DFT results

KPbBiSe₃ (space group P2₁/m, No. 11) / r2SCAN+rVV10 / cell volume per atom 29.8 A^3/atom
YbMnGe (space group Pnma, No. 62) / r²SCAN (remark: metallic, and in good metals electrons carry most of the heat) / K/G 1.39 / compressional wave velocity 3.95 km/s / transverse sound velocity 2.40 km/s / average speed of sound 2.65 km/s / TD 290 K / amorphous limit of the lattice thermal conductivity 0.66 W m⁻¹ K⁻¹
Li₂PdPb (space group F4̄3m, No. 216) / r²SCAN / DOS at the Fermi level (SOC included) 0.34 per eV per atom
NiPt3B2 (space group C2/m) / r²SCAN / plasma energy ħω_p 5.56 eV / root-mean-square Fermi velocity 7.17 ×10⁵ m/s / ρ0 × λ 12.0 ×10⁻¹⁶ Ω m² / lowest plasma frequency ωp 5.36 eV / largest intraband plasma frequency 5.66 eV / ρλ product along the best axis 11.5 ×10⁻¹⁶ Ω m²
Y4Mg3Cu (space group P4/mmm) / r²SCAN / real part of the dielectric function at 633 nm -3.1 / imaginary part of the dielectric constant at a wavelength of 633 nm 15
Sr2CoScAsO3 (space group P4/nmm) / r²SCAN / per-atom electron population of the occupied Co(3d) states 8.0 / occupied Co 3d band center relative to the Fermi level -1.86 eV / per-atom electron population of the occupied Sc(3d) states 1.3 / occupied Sc 3d band center relative to the Fermi level -4.60 eV / per-atom electron population of the occupied As(4s) states 1.7 / occupied As 4s band center relative to the Fermi level -11.72 eV
Li₂MnGeO₄ (space group Pmn2₁, No. 31) / r2SCAN+U / energy above the ground-state hull 0.0 meV per atom / crystallographic density Dx 3.83 g/cc
NaGdSiS4 (space group P21) / r²SCAN / principal EFG component Vzz at the Na site 0.26 ×10²¹ V/m² / (Vxx − Vyy)/Vzz at the Na site 0.18 / Na quadrupolar coupling constant CQ (absolute value) 0.666 MHz / highest nuclear quadrupole resonance frequency of sodium 0.335 MHz / principal EFG component Vzz at the Gd site -7.84 ×10²¹ V/m² / (Vxx − Vyy)/Vzz at the Gd site 0.71